DFT results

Task: estimate the r2SCAN and PBEsol+U result for MnSc2S4 (Fd-3m).
Answer: ε<sub>∞</sub> 7.26, ionic part of the relative permittivity 8.08, refractive index 2.69, optical birefringence 0.000, sub-bandgap reflectance 0.210 and electronic polarisability 24.1 Å³ per formula unit

Task: estimate the HSE result for Ca<sub>3</sub>Co<sub>2</sub>O<sub>6</sub> (C2/c).
Answer: ε<sub>∞</sub> 4.70, refractive index 2.17, optical birefringence 0.370, sub-bandgap reflectance 0.136 and electronic polarisability 16.2 Å³ per formula unit

Task: estimate the r²SCAN result for YLF (lithium yttrium fluoride).
Answer: ε<sub>∞</sub> 2.24, ionic part of the relative permittivity 5.49, refractive index 1.50, optical birefringence 0.030, sub-bandgap reflectance 0.040 and electronic polarisability 5.00 Å³ per formula unit
Measurements on LiYF4 (I41/a) find a refractive index of 1.448 (at 1053 nm).

Task: estimate the r²SCAN result for SrCaB<sub>5</sub>O<sub>9</sub>Cl·H<sub>2</sub>O (P1).
Answer: ε<sub>∞</sub> 2.76, ionic part of the relative permittivity 7.86, refractive index 1.66, optical birefringence 0.031, sub-bandgap reflectance 0.062 and electronic polarisability 18.4 Å³ per formula unit

Task: estimate the HSE result for Ga<sub>2</sub>AlN<sub>3</sub> (Imm2).
Answer: ε<sub>∞</sub> 4.81, refractive index 2.19, optical birefringence 0.003, sub-bandgap reflectance 0.140 and electronic polarisability 8.86 Å³ per formula unit

Q: What does r²SCAN give for MgAgP (F-43m)?
A: The ε<sub>∞</sub> is 11.8, the ionic part of the relative permittivity is 8.43, the refractive index is 3.44, the optical birefringence is 0.000, the sub-bandgap reflectance is 0.302 and the electronic polarisability is 10.6 Å³ per formula unit.

Q: What does HSE give for CaIr<sub>2</sub>O<sub>6</sub> (P-31m)?
A: The ε<sub>∞</sub> is 9.81, the refractive index is 3.13, the optical birefringence is 1.568, the sub-bandgap reflectance is 0.266 and the electronic polarisability is 20.6 Å³ per formula unit.

Q: What does HSE give for SrCa<sub>2</sub>Se<sub>3</sub> (Immm)?
A: The ε<sub>∞</sub> is 4.89, the refractive index is 2.21, the optical birefringence is 0.001, the sub-bandgap reflectance is 0.142 and the electronic polarisability is 22.1 Å³ per formula unit.